formula & symmetry & system & method & remark & energy of substitution [eV] \\
\hline
N2TeU2 & I4/mmm & sulfur on the nitrogen site, 1 of 10 replaced & PBEsol & doubtful & 2.40 \\
Cu3PSSe3 & Cm & Bi substituting for Se (site 1 of 2), 1 in 12 & HSE06 & - & 1.86 \\